Computed values

MgGe<sub>0.625</sub>Ti<sub>0.375</sub>O<sub>3</sub> (R-3, No. 148), randomly mixed alloy
functional: DFT (r2SCAN)
V/N: 9.9 Å³/atom

Nb<sub>0.5</sub>Ta<sub>0.5</sub>N (P-6m2, No. 187), randomly mixed alloy
functional: DFT (r2SCAN)
V/N: 10.8 Å³/atom